With PBE, we obtain for the (100) surface of tetragonal In5P4As [I-4m2, No. 119] (8.5 Å thin film) a mean distance to the closest neighbouring atom of 2.566 Å, a film thickness measured between the outermost atomic centers of 7.003 Å and a closest atom–atom distance of 2.544 Å.
Calculations on V_{Mg}[0] (site 2 of 2) in monoclinic Mg3CdF8 [P2/m, No. 10] (24-site supercell) with LDA yield a net spin magnetization integrated over the cell of 2 μB and a max. atomic spin moment ms of 0.356 μB.
Calculations on PbSi2N4 [R3m] with PET-MAD-S 1.6 (machine-learned potential) yield a formation enthalpy of -0.2 eV per atom.
Calculations on orthorhombic CdBi2O6 [Pmn21, No. 31] with PBEsol yield a formation enthalpy of -0.8 eV per atom.
With HSE06, we obtain for cubic Cd4Te3Se [P-43m, No. 215] a calculated bandgap of 1.3 eV.
Experiment gives Ga2O3 (C2/m) an electron affinity of 4 eV. With SCAN, we obtain for the (0001) surface of α-gallium sesquioxide (9.0 Å thin film) a CBM depth below vacuum of 3.7 eV.
With rVV10, we obtain for Al_{Hg} (next to 1 Se and 5 Te) in monoclinic SnHgSeTe [Pm, No. 6] (1-in-8 doping, with -1.6% equibiaxial strain parallel to (100), a {100} plane of the underlying tetragonal lattice) a lattice constant a of 4.400 Å, a lattice parameter b of 4.261 Å, a c of 12.33 Å, a doped-site bond distance d_avg, averaged over the 6 nearest neighbours of 2.888 Å and an atomic volume change ΔΩ/Ω0 of -0.670 %.
With r²SCAN, we obtain for the (11-20) surface of rhombohedral HfNbCN [R3m, No. 160] (8.0 Å thin film) a calculated bandgap of 0.0 eV.